First-principles data

| Compound | Space group | System | Method | Net moment [μB per atom] |
|---|---|---|---|---|
| Hf2CrN | P-3m1 | - | HSE06 hybrid DFT | 0.00 |
| Li3CeBi2 | P-3m1 | +1.5% biaxial strain in the (10-10) plane | r2SCAN+SOC | 0.17 |